Calculated properties

| formula | symmetry | theory | result |
|---|---|---|---|
| PdAsSe4 | P2/m | r²SCAN+rVV10 | field gradient Vzz (As) 3.32 ×10²¹ V/m²; field gradient's asymmetry (As) 0.88; quadrupole coupling size (As) 25.0 MHz; highest NQR line (As) 14.0 MHz |
| HfRb₂I₄Br₂ | I4/mmm, No. 139 | r²SCAN+rVV10 | field gradient Vzz (Rb) -0.30 ×10²¹ V/m²; field gradient's asymmetry (Rb) 0.00; quadrupole coupling size (Rb) 0.979 MHz; highest NQR line (Rb) 0.489 MHz; field gradient Vzz (Hf) -15.5 ×10²¹ V/m²; field gradient's asymmetry (Hf) 0.00 |
| HgCs₂IBr₃ | P2₁/m, No. 11 | r²SCAN+rVV10 | field gradient Vzz (I) 55.8 ×10²¹ V/m²; field gradient's asymmetry (I) 0.11; quadrupole coupling size (I) 928 MHz; highest NQR line (I) 278 MHz |
| strontium copper germanide SrCu₆Ge₂ | P4/mmm, No. 123 | r²SCAN | field gradient Vzz (Sr) -0.17 ×10²¹ V/m²; field gradient's asymmetry (Sr) 0.00; quadrupole coupling size (Sr) 1.23 MHz; highest NQR line (Sr) 0.205 MHz; field gradient Vzz (Ge) 8.70 ×10²¹ V/m²; field gradient's asymmetry (Ge) 0.00 |
| YPTeS3 | P-1 | r²SCAN+rVV10 | field gradient Vzz (Y) -2.11 ×10²¹ V/m²; field gradient's asymmetry (Y) 0.52; field gradient Vzz (P) -2.88 ×10²¹ V/m²; field gradient's asymmetry (P) 0.18; field gradient Vzz (Te) 79.0 ×10²¹ V/m²; field gradient's asymmetry (Te) 0.11 |
| BaGeO₂S | Cmcm, No. 63 | r²SCAN | field gradient Vzz (S) 13.4 ×10²¹ V/m²; field gradient's asymmetry (S) 0.10; quadrupole coupling size (S) 22.4 MHz; highest NQR line (S) 11.2 MHz |
| sodium thulium scandium sulfide Na₃Tm₂ScS₆ | C2/m, No. 12 | r²SCAN | field gradient Vzz (Sc) 0.187 ×10²¹ V/m²; field gradient's asymmetry (Sc) 0.72; quadrupole coupling size (Sc) 0.995 MHz; highest NQR line (Sc) 0.202 MHz |
| radium magnesium fluoride RaMgF₄ | Cmc2₁, No. 36 | r²SCAN | field gradient Vzz (Ra) 15.8 ×10²¹ V/m²; field gradient's asymmetry (Ra) 0.03; field gradient Vzz (Mg) 1.86 ×10²¹ V/m²; field gradient's asymmetry (Mg) 0.28; quadrupole coupling size (Mg) 8.95 MHz; highest NQR line (Mg) 2.65 MHz |
| C₁₀H₈Br₂N₂Pd | C2/c, No. 15 | r²SCAN+rVV10 | field gradient Vzz (N) -4.00 ×10²¹ V/m²; field gradient's asymmetry (N) 0.11; quadrupole coupling size (N) 1.98 MHz; highest NQR line (N) 1.54 MHz; field gradient Vzz (Br) 41.5 ×10²¹ V/m²; field gradient's asymmetry (Br) 0.11 |
| PaOBr | C2/m, No. 12 | r²SCAN+rVV10 | field gradient Vzz (O) 1.70 ×10²¹ V/m²; field gradient's asymmetry (O) 0.05; quadrupole coupling size (O) 1.05 MHz; highest NQR line (O) 0.315 MHz; field gradient Vzz (Br) 3.39 ×10²¹ V/m²; field gradient's asymmetry (Br) 0.09 |
| Fe₄YbSb₁₂ skutterudite | - | r²SCAN | field gradient Vzz (Yb) 0.00 ×10²¹ V/m²; field gradient Vzz (Fe) 5.36 ×10²¹ V/m²; field gradient's asymmetry (Fe) 0.00; field gradient Vzz (Sb) -17.8 ×10²¹ V/m²; field gradient's asymmetry (Sb) 0.41; quadrupole coupling size (Sb) 233 MHz |
| CrGeWO₆ | P4₂nm, No. 102 | r²SCAN+U | field gradient Vzz (Cr) -2.25 ×10²¹ V/m²; field gradient's asymmetry (Cr) 0.34; quadrupole coupling size (Cr) 8.17 MHz; highest NQR line (Cr) 4.16 MHz; field gradient Vzz (Ge) 2.63 ×10²¹ V/m²; field gradient's asymmetry (Ge) 0.45 |
| Y₇GeS₅ | Cmcm, No. 63 | r²SCAN | field gradient Vzz (Ge) -8.46 ×10²¹ V/m²; field gradient's asymmetry (Ge) 0.81; quadrupole coupling size (Ge) 40.1 MHz; highest NQR line (Ge) 6.31 MHz |
| VMoRh intermetallic | P4/nmm, No. 129 | r²SCAN | field gradient Vzz (V) 0.57 ×10²¹ V/m²; field gradient's asymmetry (V) 0.00; quadrupole coupling size (V) 0.721 MHz; highest NQR line (V) 0.154 MHz; field gradient Vzz (Mo) 2.64 ×10²¹ V/m²; field gradient's asymmetry (Mo) 0.00 |
| Ti₂NbFe₉ intermetallic | R3̄m, No. 166 | r²SCAN | field gradient Vzz (Ti) 0.67 ×10²¹ V/m²; field gradient's asymmetry (Ti) 0.00; quadrupole coupling size (Ti) 3.98 MHz; highest NQR line (Ti) 0.853 MHz; field gradient Vzz (Nb) 8.90 ×10²¹ V/m²; field gradient's asymmetry (Nb) 0.00 |
| cesium yttrium zinc oxide CsYZnO₃ | Cmcm, No. 63 | r²SCAN | field gradient Vzz (Cs) 10.3 ×10²¹ V/m²; field gradient's asymmetry (Cs) 0.12; quadrupole coupling size (Cs) 0.855 MHz; highest NQR line (Cs) 0.183 MHz; field gradient Vzz (Y) 8.99 ×10²¹ V/m²; field gradient's asymmetry (Y) 0.59 |